Within r2SCAN meta-GGA, L12 In₃U(110) surface (top layer UIn, then 2 In) is found to have a work function φ of 3.24 eV.

Within r2SCAN meta-GGA, the (10-11) surface of MnFe3 (P63/mmc) (ending in 2 Fe over 2 Fe) is found to have a work function φ of 4.17 eV.

tetragonal B₄Ru₄Y(110) surface (I4₁/acd, #142) (top layer RuB, then Y) was studied in r2SCAN meta-GGA, where its work function φ equals 3.82 eV.

Within r²SCAN+rVV10, trigonal Ni₂RhTe₆(0001) surface (P-31m, #162) (top layer 3 Te, then Ni₂Rh) is found to have a work function φ of 4.78 eV.

In experiments on O3RuSr (Pnma), the work function is 5.3 eV (approximate value). Within r2SCAN meta-GGA, orthorhombic O₃RuSr(010) surface (C222₁, #20) (top layer Sr₂O₂, then 2 O) is found to have a work function φ of 2.58 eV.

Within r2SCAN meta-GGA, tetragonal Rh₄Sn₃Sr₂Y(001) surface (P-4m2, #115) (top layer half a layer of Sr, then Rh) is found to have a work function φ of 2.76 eV.

Within r2SCAN meta-GGA, cubic CdCu₄Yb(110) surface (F-43m, #216) (top layer 2 Cu, then YbCu₂Cd) is found to have a work function φ of 4.27 eV.

tetragonal AgBa₂Pd₄Sb₃(001) surface (P-4m2, #115) (top layer half a layer of Ba, then Pd) was studied in r2SCAN meta-GGA, where its work function φ equals 1.82 eV.

Within r2SCAN meta-GGA, orthorhombic GeNb₅(001) surface (Cmmm, #65) (top layer 3 Nb, then Nb₂Ge) is found to have a work function φ of 4.24 eV.

Within r2SCAN meta-GGA, the (100) surface of A15 V3Pt (Pm-3n) (ending in half a plane of V over V2Pt) is found to have a work function φ of 4.37 eV.

cubic C₃Y₄(100) surface (I-43d, #220) (top layer half a layer of C, then 2 Y) was studied in r2SCAN meta-GGA, where its work function φ equals 2.55 eV.

Within r2SCAN meta-GGA, the (001) surface of Tm3Os (Pnma) (ending in Os over Tm) is found to have a work function φ of 3.30 eV.